Simulation summary

Formula, Symmetry, Method, Stiffness matrix element C44 [GPa], Stiffness matrix element C55 [GPa], Stiffness matrix element C66 [GPa]
Al5IrFe4, Pmmm, r2SCAN, 123, 110, 153